formula; symmetry; case; functional; result
TiNi2Al3; P-3m1, no. 164; neutral aluminum monovacancy (V_Al) (next to 6 Al and 6 Ni), cell size N_atoms = 24; PBE; density of states within about 0.4 eV of the Fermi level 0.763 states/eV per atom
dyscrasite (Ag3Sb); Pmm2, no. 25; -0.5% biaxial strain in the (001) plane; PBEsol; density of states within about 0.4 eV of the Fermi level 0.281 states/eV per atom
ordered In0.5Ga0.5Sb; P3m1, no. 156; (11-20)-oriented surface, d_slab = 6.7 Å; LDA; electron affinity 4.50 eV
Fe3Sn; Fm-3m, no. 225; -; PBEsol; "density of states within about 0.2 eV of the Fermi level 0.846 states/eV per atom; mean Fermi velocity 3.336 10⁵ m/s; spin polarisation near the Fermi level -33.00 %; shear modulus (Hill average) 49.92 GPa; Young's modulus (Hill average) 136.5 GPa; elastic constant C11 188.7 GPa"
α-quartz SiO2; P3221; (0001) surface, 7.4 Å film; PBE; "mean distance to the nearest neighbour 1.592 Å; distance between the film's outermost nuclei 6.657 Å; shortest distance between two atoms 1.523 Å"
FeNiB2; Amm2, no. 38; (1 1 0)-oriented surface, d_slab = 4.1 Å; PBEsol; "density of states within about 0.2 eV of the Fermi level 0.653 states/eV per atom; spin polarisation near the Fermi level -35.08 %; largest spin moment on one atom 1.133 μB"
ordered Bi2S0.5Se2.5; C2/m, no. 12; -; r²SCAN+D4; mean electron mass 0.14 electron masses
CsTlClI; P4mm, no. 99; (1 1 0)-oriented surface, d_slab = 7.0 Å; PBE; surface energy 0.06 J/m²